Calculated properties

Crystal	System	Method	Remark	Result
bare (111)-oriented rhodium surface	surface Rh atom (bonded to 9 Rh, and to Cl of the adsorbate; 0.1 Å above the adsorbate-free surface's top heavy atom; one of 7 alike) beside the adsorbed product of the step MoCl5 → MoCl4* + Cl*, coverage 1.01 per nm²	r2SCAN on r2SCAN+rVV10 geometries	the product may have lower forms	Bader charge of Rh (ground state) 0.05 e; Bader charge of Rh (with the core hole, counting its charge) -0.07 e; range of the initial-state Rh 3d5/2 shifts over the like atoms (highest less lowest) 0.20 eV
Rh adatom on suspended graphene with a 5-7 tilt grain boundary (misorientation angle 21.8°)	where it lands	r2SCAN+rVV10	-	Bader charge of Rh 0.33 e; Hirshfeld moment of Rh 0.71 μB; net spin moment 1 μB; shortest Rh-C distance 2.10 Å